LaBiZnO4 in No. 7 / r²SCAN+rVV10 / total magnetic moment per atom 0.00 μB per atom
ScGeBO5 in P31 / DFT-r2SCAN / total magnetic moment per atom 0.00 μB per atom
SiO2 (silica) in No. 12 / r²SCAN+rVV10 / total magnetic moment per atom 0.00 μB per atom
BaFe2TiO6 in No. 160 / r²SCAN+U (remark: the magnetic order is undecided) / total magnetic moment per atom 0.12 μB per atom
Ba2SnMo2N4 in P4/mnc / DFT-r2SCAN / total magnetic moment per atom 0.00 μB per atom
glaserite-type tripotassium sodium diselenate / DFT-r2SCAN / total magnetic moment per atom 0.00 μB per atom
Be15SiB2C6 in P-4m2 / DFT-r2SCAN / total magnetic moment per atom 0.00 μB per atom
C5H5N3S3 in No. 15 / HSE06+D3 / total magnetic moment per atom 0.00 μB per atom
CoWO3(SeO4) in No. 14 / r²SCAN+U+rVV10 (remark: the magnetic order is undecided) / total magnetic moment per atom 0.00 μB per atom
Sr4SiSe2 in No. 38 / DFT-r2SCAN / total magnetic moment per atom 0.00 μB per atom
spinel Dy2MgS4 / DFT-r2SCAN (remark: 4f moments left out) / total magnetic moment per atom 0.00 μB per atom
GaSi3 in No. 2 / DFT-r2SCAN / total magnetic moment per atom 0.00 μB per atom